Computed values

TaMo4 in Fmmm, (010) surface, 6.7 Å film; EAM (force field); γ_surf: 2.14 J m⁻²
NiCu₅ in #123, (110) surface plane, thickness t = 7.1 Å; rSCAN (remark: doubtful: it includes the strain energy of another functional's geometry); γ_surf: 1.85 J m⁻²